DFT results

At the GGA-PBEsol level, a rocksalt-structured MgO/BeO superlattice with (001) interfaces (alternating 3 and 1 cation planes, zero stress) (remark: not checked against measurements) shows an energy ΔE relative to a phase-separated mixture of 0.75 MgO (B1) and 0.25 BeO (B4) of 287.3 meV per formula unit. According to GGA-PBEsol, a rocksalt-structured MgO/BeO superlattice with (111) interfaces (alternating 3 and 1 cation planes, zero stress) (remark: not checked against measurements; the rock-salt cell is probably only metastable) has an energy ΔE relative to a phase-separated mixture of 0.75 MgO (B1) and 0.25 BeO (B4) of 253.3 meV per formula unit.